When Mg1 O8 P2 Sn1 (C2/m) is calculated with r2SCAN, the heat of formation is -2.4 eV atom⁻¹.